Simulation summary

triclinic InGa$_4$AlAs$_2$N$_4$ in P1 by SCAN+rVV10 (remark: doubtful: it includes the strain energy of another functional's geometry) → energy relative to the composition-weighted average of InGa$_4$AlN$_6$ and InGa$_4$AlAs$_6$ in their P3 forms 140.1 meV atom⁻¹
Pd4Au5 in I4/mmm, (100) surface, 17.0 Å film by DFT-HSE06 (remark: doubtful: it includes the strain energy of another functional's geometry) → surface energy 1.38 J/m2
tetragonal ScTiTaO$_6$ in P4$_2$nm, (100) facet, film thickness 9.4 Å by DFT-r2SCAN → surface energy 1.13 J/m2
K2NaFeO3 in Cmme by optB88-vdW → largest atomic spin magnetic moment 3.636 μ_B
FePt4Ni7 in P-1 by DFT-PBEsol → mean density of states in a window of roughly ±0.4 eV centred on E$_F$ 1.251 states/eV per atom, spin polarization P close to the Fermi level -42.28 %, largest atomic spin magnetic moment 2.917 μ_B
orthorhombic Ti$_6$Ru$_5$Ir in Immm, (001) facet, film thickness 12.9 Å by DFT-HSE06 → electron work function 4.59 eV
orthorhombic Ba$_2$CaS$_3$ in Immm, (001) facet, film thickness 13.0 Å by DFT-HSE06 → mean NN distance 2.957 Å, height difference between the highest and lowest nuclei in the film 10.72 Å, minimum interatomic distance 2.825 Å
cubic K$_2$NaIrH$_6$ in Fm$\bar{3}$m, (110) facet, film thickness 8.5 Å by r2SCAN+SOC → electron affinity 2.05 eV
orthorhombic Cu$_2$HgSiS$_4$ in Pmn2$_1$, indium replacing mercury (In$_{\mathrm{Hg}}$), 1 out of 4 by BLYP (remark: doubtful: it includes the strain energy of another functional's geometry) → substitution energy -0.15 eV
monoclinic Mo$_3$Re$_2$S$_7$Te$_3$ in Cm, neutral sulfur on the molybdenum site (S$_{\mathrm{Mo}}$) (next to 6 S), cell size N$_{atoms}$ = 30 by DFT-HSE06 → calculated HOMO-LUMO energy gap ΔE$_{HL}$ 0.144 eV
triclinic BaSrSI$_2$ in P1 by DFT (LDA) (remark: doubtful: it includes the strain energy of another functional's geometry) → formation energy from the elements -2.10 eV per atom
monoclinic KTlS in P2$_1$/m by r2SCAN+SOC → atomic volume 31.6 Å³/atom